Computed values

We ran PBE0-D3(BJ)/SMD//B3LYP-D4 on Ti-N scission by HCl at an oxidized Ti nitride surface (aqueous, cluster model Ti(OH)₃-NH₂) (3 further explicit waters, etchant at 1 mol/L, its parts already together, a path on which the metal first binds the new group) (remark: this method missed its lab check; includes the metal's uptake of water; the metal may hold too few waters) and found that its Gibbs free energy of the first transition state (Ti-Cl bond formation) relative to the separated reactants at 25 °C is -25.2 kJ/mol, its ΔG(separated reactants → intermediate) at 25 °C, with the bond still intact and a new ligand other than water on the metal is -35.2 kJ/mol and its ΔG_TS2 relative to the free reactants (Ti-N breaking, T = 25 °C) is -1.4 kJ/mol.
We ran ωB97M-V/C-PCM//B3LYP-D4 on Si-C bond oxidation of Si(OH)F₂-CH₂SiH₃ (cluster model for SiC or SiCO) by aqueous H₂SO₅ (3 further explicit waters, etchant at 1 mol/L, its parts already together, multistep oxidation) (remark: this method missed its lab check; in ωB97M-V/SMD it lies below a neighboring minimum, so is no barrier from that side) and found that its ΔG_TS1 referenced to the separate reactants (Si–O bond making and H transfer, T = 25 °C) is 74.3 kJ/mol.
We ran r2SCAN-D4/SMD//B3LYP-D4 on water attack on cluster-modeled SiO₂ (Si(OSiH₃)(OH)₂-OSiH₃) with Si-O bond rupture in aqueous solution (6 further explicit waters, in pure water, associative path) (remark: this method missed its lab check; in ωB97M-V/SMD it lies below a neighboring minimum, so is no barrier from that side) and found that its ΔG_TS1 referenced to the separate reactants (Si–O bond making and H transfer, T = 25 °C) is 58.4 kJ/mol and its Gibbs energy ΔG of the Si–O bond-breaking transition state TS3 at 25 °C referenced to infinitely separated reactants is 66.5 kJ/mol.
When Si-C bond oxidation of Si(OH)F₂-CH₂SiH₃ (cluster model for SiC or SiCO) by aqueous H₂O₂ (3 further explicit waters, etchant at 1 mol/L, multistep oxidation) is calculated with r2SCAN-D4/SMD//B3LYP-D4 (remark: this method missed its lab check; in ωB97M-V/SMD it lies below a neighboring minimum, so is no barrier from that side), the ΔG_TS1 referenced to the separate reactants (Si–O bond making and H transfer, T = 25 °C) is 42.6 kJ/mol.
We ran DLPNO-CCSD(T)/CBS//B3LYP-D4 plus ωB97M-V/SMD solvation on the SiH₂(NH₂)-H + HO₂⁻ reaction in water oxidizing the Si-H bond (cluster model of hydrogen-rich nitride or polysilazane) (3 further explicit waters, etchant at 1 mol/L, multistep oxidation) (remark: this method missed its lab check; no saddle was found, so a constrained structure stands in for it) and found that its Gibbs free energy of the first transition state (Si-O bond formation) relative to the separated reactants at 25 °C is 28.4 kJ/mol.
We ran ωB97M-V/SMD//B3LYP-D4 on Zn-O bond cleavage in Zn(OH)(H₂O)₂-OIn(OH)₂(H₂O) (a cluster model for In, Ga, Zn or Sn oxides such as IGZO or ITO) by HF₂⁻ in aqueous solution (3 further explicit waters, etchant at 1 mol/L, a path on which the metal first binds the new group) (remark: this method missed its lab check; includes the metal's uptake of water; the metal may hold too few waters; forms with a further bridge, which can be much lower, were left out) and found that its Gibbs free energy of the first transition state (Zn-F bond formation) relative to the separated reactants at 25 °C is -8.8 kJ/mol, its ΔG(separated reactants → intermediate) at 25 °C, with the bond still intact and a new ligand other than water on the metal is -38.9 kJ/mol, its ΔG_TS2 relative to the free reactants (Zn-O breaking, T = 25 °C) is -12.8 kJ/mol and its Gibbs free energy of the product complex relative to the separated reactants at 25 °C is -25.6 kJ/mol.
When hydrolysis of the Si–N bond in the silicon nitride cluster model SiF₃-NHSi(NH₂)₃ by water in aqueous solution (3 further explicit waters, in pure water, associative path) is calculated with PBE0-D3(BJ)/SMD//B3LYP-D4 (remark: this method missed its lab check; the vibrations don't confirm a saddle), the Gibbs free energy of the first transition state (Si-O bond formation) relative to the separated reactants at 25 °C is 17.6 kJ/mol.
We ran ωB97M-V/SMD//B3LYP-D4 on the acid-hydrolytic breaking of the Si-H bond of Si(SiH₃)₂F-H by H₃O⁺ in water, a cluster representing silicon (3 further explicit waters, etchant at 1 mol/L, associative path) (remark: this method missed its lab check; no saddle was found, so a constrained structure stands in for it; probably too high, as the hydronium must stay beside the bond) and found that its Gibbs free energy of the first transition state (Si-O bond formation) relative to the separated reactants at 25 °C is 73.5 kJ/mol.